Simulation summary

Compound & System & Method & Remark & Result \\
\hline
gas-phase reaction Al(CH3O)(CH3)2 → Al(CH3O)(CH3) + CH3 & - & RPBE//PBE0-D3(BJ) & not checked against measurements & reaction enthalpy at 298 K 303.7 kJ/mol \\
the gas-phase reaction Rh(allyl)(CO)3 → Rh(CO)3 + allyl & - & ωB97M-V//PBE0-D3(BJ) & not checked against measurements & bond dissociation enthalpy at 298 K 227.2 kJ/mol; Gibbs energy of reaction at 298 K and 1 bar 169 kJ/mol; Gibbs energy of reaction at 500 K and 1 bar 128 kJ/mol; Gibbs energy of reaction at 700 K and 1 bar 88 kJ/mol \\
gas-phase dissociative electron attachment e⁻ + InH(NEtMe) → In(NEtMe)⁻ + H & - & r2SCAN-D4//ωB97X-D3(BJ) & not checked against measurements & thermochemical threshold energy at 0 K 0.92 eV \\
Ti atom inserted into amorphous TiSi & relaxation started from the biggest holes in the network, averaged over sites & PBEsol on r2SCAN geometries & not checked against measurements; a learned potential made the glass & solution energy (against bulk Ti) -0.21 eV \\